Calculated properties

ωB97M-V//r2SCAN+rVV10 predicts that the reaction La(CH3)* + F* + CH4(g) → La(CH3)2* + HF(g) at a top La atom (originally bonded to 9 F) on LaF$_3$ surface with (0001) orientation (1.33 nm² slab cell) (remark: not checked against measurements) has a reaction energy for uptake of the ligand of 2.99 eV.

RPBE//r2SCAN+rVV10 predicts that the reaction Ga* + F* + SiCl4(g) → GaCl* + SiFCl3(g) at the added Ga atom (originally bonded to 6 F) on GaF3(01-12) with one added GaF3 unit (2.01 nm² cell) (remark: not checked against measurements) has a reaction energy for uptake of the ligand of -0.79 eV.

rev-vdW-DF2//r2SCAN+rVV10 gives the reaction Hf(N2H4)* + N2H4(g) → Hf(N2H4)2* at a top Hf atom (originally bonded to 4 O and 3 Cl) on Cl-terminated m-HfO$_2$($\bar{1}$11) (9.2 Cl nm⁻²) (1.31 nm² slab cell) (remark: not checked against measurements; includes the strain of a crowded layer; may include a rearrangement of the surface) a reaction energy for uptake of the ligand of -0.99 eV.

r2SCAN+rVV10 gives the reaction Al* + F* + SiBr4(g) → AlBr* + SiFBr3(g) at a top Al atom (originally bonded to 5 F) on α-AlF3(01-12) at its fivefold site (1.92 nm² cell) (remark: not checked against measurements; a state may be metastable) a reaction energy for uptake of the ligand of 0.50 eV.

HSE06-D3(BJ)//r2SCAN+rVV10 predicts that the reaction Ni(hfac)* + Cl* + Hhfac(g) → Ni(hfac)2* + HCl(g) at the added Ni atom (originally bonded to 4 Cl) on (10$\bar{1}$4) NiCl$_2$ with one additional NiCl$_2$ unit (1.44 nm² slab cell) (remark: not checked against measurements; crowded by its periodic images) has a reaction energy for uptake of the ligand of -0.07 eV.

RPBE//r2SCAN+rVV10 predicts that the reaction InCl3(PMe3)* + PMe3(g) → InCl3(PMe3)2* at a top In atom (originally bonded to 5 O) on bare bixbyite In2O3(111) (1.78 nm² cell) (remark: not checked against measurements; a state may be metastable) has a reaction energy for uptake of the ligand of 0.37 eV.

RPBE//r2SCAN+rVV10 predicts that the reaction La(py)* + pyridine(g) → La(py)2* (py = pyridine) at a top La atom (originally bonded to 8 Cl) on LaCl3(10-10) (1.96 nm² cell) (remark: not checked against measurements; a state may be metastable) has a reaction energy for uptake of the ligand of 0.26 eV.

rev-vdW-DF2//r2SCAN+rVV10 gives the reaction MgCl* + F* + SiCl4(g) → MgCl2* + SiFCl3(g) at a top Mg atom (originally bonded to 5 F) on MgF$_2$ surface with (110) orientation (1.58 nm² slab cell) (remark: not checked against measurements; a state may be metastable) a reaction energy for uptake of the ligand of -0.14 eV.

HSE06-D3(BJ)//r2SCAN+rVV10 gives the reaction InI2* + F* + HI(g) → InI3* + HF(g) at a top In atom (originally bonded to 6 F) on InF$_3$ surface with (01$\bar{1}$2) orientation (1.17 nm² slab cell) (remark: not checked against measurements; a state may be metastable) a reaction energy for uptake of the ligand of -0.01 eV.

ωB97M-V//r2SCAN+rVV10 predicts that the reaction ZrH2* + F* + SiH4(g) → ZrH3* + SiH3F(g) at a top Zr atom (originally bonded to already come out onto the surface, 6.4 Å from its site, and has 6 F) on surface-fluorinated monoclinic ZrO$_2$($\bar{1}$11) (F coverage: 18.0 atoms/nm²) (on a reconstructed surface, cell area 1.33 nm²) (remark: not checked against measurements; includes a rearrangement of the surface; the surface has many rebuilt forms, and lower ones may exist; the surface is metastable, as it has a lower form) has a reaction energy for uptake of the ligand of 0.62 eV.

ωB97M-V//r2SCAN+rVV10 gives the reaction Al(OCH3)* + F* + CH3OH(g) → Al(OCH3)2* + HF(g) at a top Al atom (originally bonded to 3 F and 3 O) on fluorinated α-Al2O3(0001), with 10.2 F per nm² (in a rebuilt form of the surface, 1.37 nm² cell) (remark: not checked against measurements; the starting site has a lower form; the surface has many rebuilt forms, and lower ones may exist) a reaction energy for uptake of the ligand of -0.19 eV.

RPBE//r2SCAN+rVV10 predicts that the reaction Zr* + CO(g) → Zr(CO)* at a top Zr atom (originally bonded to 6 F) on beta-ZrF$_4$ (100) (1.54 nm² slab cell) (remark: not checked against measurements) has a reaction energy for uptake of the ligand of 0.14 eV.